First-principles data

[DD-PBE0 on HSE06 geometries] β-gallium(III) oxide, sulfur-vacancy pair (S_O–V_Ga), charge 0, spin 1/2, on the Ga site with 4 O at a mean 1.84 Å and the O site with 3 Ga at a mean 1.87 Å, about C1 symmetry, nucleus: Ga with 6 O at 1.93 to 2.05 Å, 3.08 Å from the atom with the most spin (remark: a lower, rearranged state exists): C_Q(⁶⁹Ga) = 13.7 MHz, site spin magnetisation (Voronoi-cell integration) = 0.004 electrons
[r2SCAN-D4/SMD//B3LYP-D4 with no outer waters] [VO(H2O)5]²⁺ + C4H4O6²⁻ = [VO(C4H4O6)(H2O)3] + 2 H2O (aqueous), ligand, in any protonation state: L-tartrate (remark: the same calculation in ωB97M-V/SMD missed its lab check; the method's mean absolute error on like measurements is 10.1 log units): log10 of the association constant at 25 °C = 17.4
[PBEsol on rescaled r2SCAN geometries] WC in P-6m2, free-standing 0.71 nm thick (0001) film, 5 atomic layers, both faces W-terminated, with 6.8 O atoms/nm² adsorbed in an ordered layer on the top face (remark: not checked against measurements): adsorption energy per O atom relative to ½ O2 (negative = bound, no ZPE) = -4.81 eV
[r2SCAN on r2SCAN+rVV10 geometries] Ir(111) slab with a p(2×2) array of O adatoms in threefold fcc positions (¼ monolayer), S atom (bonded to O and 2 Cl, and to Ir of the surface) of intact adsorbed SOCl2, 0.98 nm⁻² coverage (remark: at best metastable, as a reacted form is lower): initial-state Bader charge of S (no core hole) = 1.59 e, S Bader charge (core-hole state, incl. hole charge) = 1.13 e, increase in the adsorbate's Bader electron population with the core hole (an overestimate of the charge transfer) = 1.04